PbZrF6 (space group Cmme, orthorhombic) / DFT-r2SCAN / electrons per atom (filled shells, F 2p) 5.6 / band centre from the valence band top (filled shells, F 2p) -2.53 eV
Al2MoO4(TeO3)2 (space group Pnma, orthorhombic) / DFT-r2SCAN / electrons per atom (filled shells, Al 3p) 0.7 / band centre from the valence band top (filled shells, Al 3p) -4.18 eV / electrons per atom (filled shells, Mo 4d) 3.4 / band centre from the valence band top (filled shells, Mo 4d) -4.01 eV / electrons per atom (filled shells, Te 5s) 1.4 / band centre from the valence band top (filled shells, Te 5s) -7.96 eV
CsNiRuBr6 (space group P312, trigonal) / r2SCAN+U+rVV10 / electrons per atom (filled shells, Br 4p) 5.4 / band centre from the valence band top (filled shells, Br 4p) -2.86 eV
Cs2GaBSe4 (space group C2, monoclinic) / r2SCAN+rVV10 / electrons per atom (filled shells, Se 4p) 4.6 / band centre from the valence band top (filled shells, Se 4p) -1.93 eV
B32 LiZn / DFT-r2SCAN / electrons per atom (filled shells, Zn 3d) 10 / band centre from the Fermi level (filled shells, Zn 3d) -7.28 eV
NbVFe (space group Imma) / DFT-r2SCAN / electrons per atom (filled shells, Nb 4d) 4.3 / band centre from the Fermi level (filled shells, Nb 4d) -2.04 eV / electrons per atom (filled shells, V 3d) 3.9 / band centre from the Fermi level (filled shells, V 3d) -1.88 eV / electrons per atom (filled shells, Fe 3d) 6.7 / band centre from the Fermi level (filled shells, Fe 3d) -2.60 eV
Pt3Au5 (space group Cmmm, orthorhombic) / DFT-r2SCAN / electrons per atom (filled shells, Pt 5d) 9.2 / band centre from the Fermi level (filled shells, Pt 5d) -2.47 eV / electrons per atom (filled shells, Au 5d) 9.7 / band centre from the Fermi level (filled shells, Au 5d) -4.21 eV
NiPtZn (space group C2/m, monoclinic) / DFT-r2SCAN / electrons per atom (filled shells, Ni 3d) 8.9 / band centre from the Fermi level (filled shells, Ni 3d) -1.67 eV / electrons per atom (filled shells, Pt 5d) 9.2 / band centre from the Fermi level (filled shells, Pt 5d) -3.50 eV / electrons per atom (filled shells, Zn 3d) 10 / band centre from the Fermi level (filled shells, Zn 3d) -7.27 eV
TiCoRhAl (space group F-43m, cubic) / DFT-r2SCAN / electrons per atom (filled shells, Al 3p) 2.5 / band centre from the Fermi level (filled shells, Al 3p) -3.58 eV
Y2GaAlGe (space group Pmmn, orthorhombic) / DFT-r2SCAN / electrons per atom (filled shells, Al 3p) 2.1 / band centre from the Fermi level (filled shells, Al 3p) -3.42 eV / electrons per atom (filled shells, Ge 4s) 1.3 / band centre from the Fermi level (filled shells, Ge 4s) -8.34 eV / electrons per atom (filled shells, Ge 4p) 3.2 / band centre from the Fermi level (filled shells, Ge 4p) -1.97 eV
AgCl2 (space group C2/m) / r2SCAN+rVV10 / electrons per atom (filled shells, Ag 4d) 9.5 / band centre from the valence band top (filled shells, Ag 4d) -3.37 eV / electrons per atom (filled shells, Cl 3p) 5.4 / band centre from the valence band top (filled shells, Cl 3p) -2.62 eV
YCoAl2 (space group Cmmm, orthorhombic) / DFT-r2SCAN / electrons per atom (filled shells, Y 4d) 2.1 / band centre from the Fermi level (filled shells, Y 4d) -2.14 eV / electrons per atom (filled shells, Co 3d) 8.0 / band centre from the Fermi level (filled shells, Co 3d) -1.88 eV / electrons per atom (filled shells, Al 3p) 2.3 / band centre from the Fermi level (filled shells, Al 3p) -2.74 eV
PdS6Br2 (space group P-1, triclinic) / r2SCAN+rVV10 / electrons per atom (filled shells, Pd 4d) 8.9 / band centre from the valence band top (filled shells, Pd 4d) -2.44 eV / electrons per atom (filled shells, S 3p) 4.0 / electrons per atom (filled shells, Br 4p) 5.4 / band centre from the valence band top (filled shells, Br 4p) -2.05 eV
Sc12Co6Ga (space group Im-3, cubic) / DFT-r2SCAN / electrons per atom (filled shells, Sc 3d) 1.9 / band centre from the Fermi level (filled shells, Sc 3d) -1.43 eV / electrons per atom (filled shells, Co 3d) 8.0 / band centre from the Fermi level (filled shells, Co 3d) -1.90 eV / electrons per atom (filled shells, Ga 4s) 1.3 / band centre from the Fermi level (filled shells, Ga 4s) -6.09 eV
C28H26N4NiO10 (space group P-1, triclinic) / r2SCAN+rVV10 / electrons per atom (filled shells, N 2p) 3.7 / band centre from the valence band top (filled shells, N 2p) -5.43 eV / electrons per atom (filled shells, H 1s) 0.6 / band centre from the valence band top (filled shells, H 1s) -6.83 eV / electrons per atom (filled shells, Ni 3d) 8.3 / band centre from the valence band top (filled shells, Ni 3d) -1.48 eV
NbPt6Sn (space group P4/mmm, tetragonal) / DFT-r2SCAN / electrons per atom (filled shells, Sn 5p) 2.6 / band centre from the Fermi level (filled shells, Sn 5p) -5.35 eV
W3Te2Se2S2 (space group P3m1, trigonal) / r2SCAN+rVV10 / electrons per atom (filled shells, W 5d) 5.0 / band centre from the valence band top (filled shells, W 5d) -3.42 eV / electrons per atom (filled shells, Te 5s) 1.8 / band centre from the valence band top (filled shells, Te 5s) -11.45 eV / electrons per atom (filled shells, Te 5p) 4.1 / band centre from the valence band top (filled shells, Te 5p) -3.45 eV
Cs2YAgAt6 (space group Fm-3m, cubic) / r2SCAN+rVV10 / electrons per atom (filled shells, At 6p) 5.5 / band centre from the valence band top (filled shells, At 6p) -1.39 eV
KNaEuTaO5 (space group P4/nmm, tetragonal) / DFT-r2SCAN / electrons per atom (filled shells, K 3p) 6.0 / band centre from the valence band top (filled shells, K 3p) -12.92 eV / electrons per atom (filled shells, Eu 5d) 1.1 / band centre from the valence band top (filled shells, Eu 5d) -2.94 eV / electrons per atom (filled shells, Eu 4f) 6.2 / band centre from the valence band top (filled shells, Eu 4f) -0.75 eV
ordered In0.5Ga0.5As0.5P0.5 (space group R3m, rhombohedral) / r2SCAN+rVV10 / electrons per atom (filled shells, In 5s) 1.0 / band centre from the valence band top (filled shells, In 5s) -6.32 eV / electrons per atom (filled shells, In 5p) 1.7 / electrons per atom (filled shells, Ga 4s) 1.1 / band centre from the valence band top (filled shells, Ga 4s) -7.36 eV / electrons per atom (filled shells, Ga 4p) 1.8
La2Rh2In (space group Immm) / DFT-r2SCAN / electrons per atom (filled shells, La 5d) 2.1 / band centre from the Fermi level (filled shells, La 5d) -2.17 eV / electrons per atom (filled shells, La 4f) 0.2 / band centre from the Fermi level (filled shells, La 4f) -1.69 eV / electrons per atom (filled shells, Rh 4d) 8.4 / band centre from the Fermi level (filled shells, Rh 4d) -2.18 eV
LaY5Sc2 (space group Pbam) / DFT-r2SCAN / electrons per atom (filled shells, Sc 3d) 1.6 / band centre from the Fermi level (filled shells, Sc 3d) -0.77 eV
Ba2SrIn (space group P4mm, tetragonal) / DFT-r2SCAN / electrons per atom (filled shells, Ba 5p) 6.0 / band centre from the Fermi level (filled shells, Ba 5p) -14.64 eV / electrons per atom (filled shells, In 5s) 1.7 / band centre from the Fermi level (filled shells, In 5s) -5.07 eV / electrons per atom (filled shells, In 5p) 3.0 / band centre from the Fermi level (filled shells, In 5p) -1.04 eV
LaMnCo2 (space group R-3m, rhombohedral) / DFT-r2SCAN / electrons per atom (filled shells, La 5d) 2.3 / band centre from the Fermi level (filled shells, La 5d) -2.06 eV / electrons per atom (filled shells, La 4f) 0.2 / band centre from the Fermi level (filled shells, La 4f) -1.60 eV / electrons per atom (filled shells, Mn 3d) 5.6 / band centre from the Fermi level (filled shells, Mn 3d) -2.50 eV